PBEsol ΔSCF on r2SCAN+rVV10 geometries gives a Hf atom (bonded to 4 N, and to O of the surface) of intact adsorbed Hf(NMe2)4 on AlN(0001), with OH on three in four of the top Al atoms and H2O on the rest (coverage 1.00 per nm²) (remark: not checked against measurements; the slab has an unscreened polarization field; the surface is metastable, as it has a lower form; at best metastable, as a reacted form is lower; less sure for a transition metal in a compound) a Hf 4f7/2 chemical shift ΔE$_B$ relative to Hf with 4 N nearest neighbours in Hf(NMe2)4 vapour of 0.03 eV.
PBEsol gives the band of the bend of OH bonded to Si (the lower in wavenumber of 2 such; one mode per cell) at the reacting site after the step O-HfCl3* + tBuOH → O-HfCl2(OtBu)* + HCl (earlier: HfCl4 binds at O-H and loses Cl as HCl) on α-cristobalite SiO2(101) with 4.9 single silanols per nm² (1.6 nm² cell) (remark: not checked against measurements; the product may have lower forms; rough, from few k-points) an IR intensity per cell summed over both in-plane directions of 8.8 km/mol.
TASK predicts that a Ga dangling bond with N_3 back-bonding and an added Br, near the Si$_3$N$_4$/GaN interface on the polar faces (in the GaN, 0.6 Å away from interface 1 with Si$_3$N$_4$, gallium face (0001)) (remark: one site in one model; a metastable level in HSE06; the glass itself may hold the carrier; a lower structure may be missing; the passivant also bonds to other atoms; the carrier is trapped on other atoms nearby; the same calculation in HSE06 missed its lab check) has a +1/0 CTL relative to the GaN VBM of 0.20 eV.
rev-vdW-DF2 gives a substitutional Nb atom in the top layer of Ta(110) (remark: this method missed its lab check on pure metals) a substitution energy of Nb for Ta relative to bulk Nb and bulk Ta of -0.19 eV and a segregation energy ΔE$_{seg}$ referenced to a like site 4.6 Å beneath the surface (negative values favour this site) of -0.18 eV.
r2SCAN predicts that an O atom (bonded to 2 In and 2 Ga; to 2 In and 1 Ga without the defect; 2.48 Å from the defect) at an O vacancy holding one H (charge -1; as H on metal; the missing O was bonded to 1 In and 3 Ga; nearest metals Ga at 1.7 Å, Ga at 1.9 Å, Ga at 2.2 Å, In at 2.5 Å and Ga at 3.4 Å) in indium gallium oxide (amorphous, 1 In per 2 Ga) (remark: such values missed their lab check; a learned potential made the glass; it may ionize in a larger cell; metals trap two of the electrons, and in HSE06 such forms are almost never as stable as charge +1) has a ¹⁷O NMR quadrupolar coupling parameter C_Q of -2.79 MHz and an electric field gradient asymmetry parameter of 0.17.
ωB97M-V//PBE0-D3(BJ) predicts that the gas-phase reaction ZnCl2(NH3) → ZnCl2 + NH3 (remark: not checked against measurements) has a G(products) − G(reactants) at 500 K and 1 bar of 29 kJ/mol and a G(products) − G(reactants) at 700 K and 1 bar of 7 kJ/mol.
RPBE on r2SCAN geometries predicts that K migration by the vacancy mechanism in AuAl2 (Fm-3m) (on Al's site, paired with a vacancy of Al) (remark: not checked against measurements; activation energies built on it missed their lab check) has a migration barrier in all three dimensions of 1.12 eV.
G0W0@ωB97X-D3(BJ)//ωB97X-D3(BJ) gives gaseous SiCl3(OCH2CF3) (name: trichloro(2,2,2-trifluoroethoxy)silane) a binding energy of occupied level 13, counted from the highest, with levels of like energy grouped of 16.0 eV, a binding energy of occupied level 14, counted from the highest, with levels of like energy grouped of 17.0 eV, a binding energy of occupied level 15, counted from the highest, with levels of like energy grouped of 17.0 eV, a binding energy of occupied level 16, counted from the highest, with levels of like energy grouped of 17.5 eV, a binding energy of occupied level 17, counted from the highest, with levels of like energy grouped of 19.0 eV and a binding energy of occupied level 18, counted from the highest, with levels of like energy grouped of 19.6 eV.
r2SCAN+rVV10 gives the (110) surface of zinc blende (F-43m) GaN (bare, termination with the lowest surface energy found) (remark: not checked against measurements) a specific surface energy of 2.26 J/m^2.
r2SCAN+rVV10//rev-vdW-DF2 gives the elementary step CH$_2$* + O* → CH* + OH* on Ir(100) (remark: the same calculation in rev-vdW-DF2 missed its lab check; a lower minimum lies just before the saddle) an activation barrier from reactants adsorbed at infinite separation of 0.56 eV.
harmonic transition-state theory on RPBE//rev-vdW-DF2 gives the reaction SiH3CH3* → CH3* + SiH3* on Si-terminated NbSi2(10-12) precovered with 6.5 Br per nm² (1.53 nm² cell) (remark: the surface itself rearranges; the layer rearranges into a higher form than its reference, and a lower one may exist) a log10 of the backward rate constant in site⁻¹ s⁻¹ at 300 °C and unit coverages of 1.0 and a log10 of the probability of reaction per impinging gas molecule at 300 °C, provided the layer does not block it of -27.2.
rev-vdW-DF2 gives MoOCl$_4$ on the Si-terminated (112) surface of tetragonal MoSi$_2$ bearing 3.2 N(CH$_3$)$_2$ species per nm² (supercell area of 1.24 nm²) (remark: this method missed its lab check on clean surfaces) an adsorption energy, with more negative values meaning stronger binding of -2.59 eV.
PBEsol ΔSCF on r2SCAN+rVV10 geometries gives an N atom (in C6H17N2Si; bonded to 2 C and Si, and to Si of the surface; N-C 1.49 to 1.50 Å, N-Si 2.14 Å, N-surface Si 1.80 Å) of reacted SiMe2(NMe2)2 (split into C6H17N2Si (on N and Si) and H (on N)) on β-Si$_3$N$_4$ (0001) surface without adsorbates (adsorption density 0.67 nm⁻²) (remark: its lab check passed, but had no case like this; the surface is metastable, as it has a lower form; other products may be lower) a N 1s binding energy (referenced to the vacuum level of the adsorbate-free surface, calibrated to one measured line) of 405.25 eV and a N 1s binding energy shift relative to the substrate peak of 2.44 eV.
PBE0-D3(BJ)//ωB97X-D3(BJ) predicts that the gas-phase reaction Hf(N(CH3)2)3Cp + SiH(NH2)3 → HfH(N(CH3)2)3 + Si(NH2)3(cyclo[CHCHCHCHCH]) (second reactant: a molecular model of a hydride on nitride; surface modeled: silicon nitride) (remark: not checked against measurements; the saddle lies below the separated products; another of the model's groups binds in the highest saddle, which may lie too low) has a 298 K activation enthalpy for the singlet channel measured from the separated-reactant asymptote of 113.7 kJ/mol.
TASK gives near-interface oxygen vacancy in a-La$_2$O$_3$/a-SiO$_2$ (0.5 Å from interface 1 on the amorphous La$_2$O$_3$ side) (remark: one site in one model; a nearby site is lower; a lower state of another sort isn't counted; includes a wider rearrangement of the stack; a lower structure may be missing; the same calculation in HSE06 missed its lab check) a (+2/0) charge transition level above the a-La$_2$O$_3$ VBM of 2.87 eV.
RPBE//rev-vdW-DF2 gives the elementary step RhCl(CO)$_2$* + H* → Rh(CO)$_2$* + HCl* on Rh(100) (remark: close to its periodic image, so may depend on the cell's size; the path's real top is probably higher; only an estimate, as no saddle converged; a reactant or product has no intact minimum) an activation barrier from reactants adsorbed at infinite separation of 1.41 eV.
transition-state theory with Eckart tunneling on ωB97M-V//ωB97X-D3(BJ) predicts that the gas-phase oxidative addition Ru(PF3)4 + HCl → RuHCl(PF3)4 (remark: this method missed its lab check on rates; overstated, as the saddle lies below the reactants; may be far slower at low pressure) has a log10 k at 100 °C (high-pressure limit, k in cm³ molecule⁻¹ s⁻¹) of -9.4, a log10 k at 200 °C (high-pressure limit, k in cm³ molecule⁻¹ s⁻¹) of -9.4, a log10 k at 300 °C (high-pressure limit, k in cm³ molecule⁻¹ s⁻¹) of -9.7 and a log10 k at 400 °C (high-pressure limit, k in cm³ molecule⁻¹ s⁻¹) of -10.1.
r2SCAN+rVV10 predicts that a C atom (bonded to 3 H and C; C-C 1.54 Å; one of 2 alike) of intact adsorbed AlEt3 on hydroxylated monoclinic ZrO2(-111), with 4.5 bridging OH per nm² (coverage 0.75 per nm²) (remark: a bond of the surface opens) has a smallest bond length d(C–H) of 1.09 Å, a largest bonded C–H distance of 1.10 Å and a vertical distance above the highest heavy atom of the adsorbate-free surface of 3.9 Å.
r2SCAN+rVV10 predicts that the reaction Zn(CH3)2(g) → ZnCH3* + CH3* (dissociative adsorption; ZnCH3 goes to the As atom and CH3 to the In atom) at two bonded surface atoms (bare In and bare As) on clean InAs(110) (1.57 nm² cell) has a q$_B$(reacting As, TS) of -0.88 e, a q$_B$(reacting In, TS) of 0.91 e, a q$_B$(reacting Zn, TS) of 0.68 e and a q$_B$(reacting C, TS) of -0.41 e.
r2SCAN gives an O atom (bonded to 4 In at 2.10 to 2.31 Å) in amorphous In2O3 (defect-free, quenched sample 6) (remark: such values missed their lab check; a learned potential made the glass) a ¹⁷O NMR quadrupolar coupling parameter C_Q of 2.07 MHz and an electric field gradient asymmetry parameter of 0.52.
r2SCAN predicts that an O atom (bonded to 1 In and 3 Zn; 3.02 Å from the defect) at two interstitial H from a split H2 (charge 0; as one H on metal and a hydroxyl; the metals nearest to either H are Zn at 1.7 Å, Zn at 1.8 Å, In at 2.7 Å, Zn at 2.7 Å and Zn at 2.7 Å) in amorphous In-Ga-Zn oxide (In:Ga:Zn = 5:1:6) (remark: not checked against measurements; a learned potential made the glass; with the core hole its sign may differ) has an initial-state O 1s core-level binding energy shift relative to the O average in the defect-free film of 0.35 eV and a change in the atom's initial-state O 1s binding energy on introducing the defect of 0.13 eV.
RPBE//rev-vdW-DF2 predicts that MoBr$_4$ adsorbed on NH-precovered Mo(110) with 10.7 NH per nm² (supercell area of 1.12 nm²) (remark: the same calculation in rev-vdW-DF2 missed its lab check on clean surfaces; an adsorbed state may be short-lived) has an adsorption energy, with more negative values meaning stronger binding of -0.72 eV.
B3LYP-D4/C-PCM predicts that the second transition state in the aqueous cleavage of the Si-N bond of SiF2-NH in the ring SiF2NH(SiH2NH)3 (a cluster model of silicon nitride) by HF2⁻ (3 further explicit waters, etchant at 1 mol/L, associative path; at this point: 2 H transfers) has a Si-N bond distance (bond to the leaving group) of 1.717 Å and an imaginary frequency (absolute value) of 993 cm^-1.
PBEsol predicts that polar orthorhombic (space group No. 29) Hf$_{0.5}$Zr$_{0.5}$O$_2$ co-substituted with La (6.25% of cation sites) and Y (6.25% of cation sites) plus compensating O-site vacancies (3.12% of O sites) (fully relaxed, one Hf$_{14}$Zr$_{14}$La$_2$Y$_2$O$_{62}$ special quasirandom structure (SQS), single-domain, x_1 along the long axis and x_3 along P, with P referenced to fluorite) (remark: not checked against measurements) has a piezoelectric modulus d$_{33}$ of -1.7 pm/V, a piezoelectric modulus d$_{31}$ of 0.1 pm/V, a piezoelectric modulus d$_{32}$ of -2.0 pm/V, a piezoelectric modulus d$_{15}$ of 2.2 pm/V, a piezoelectric modulus d$_{24}$ of 10.8 pm/V and an effective piezoelectric coefficient d33,f of a clamped film along c of -2.43 pm/V.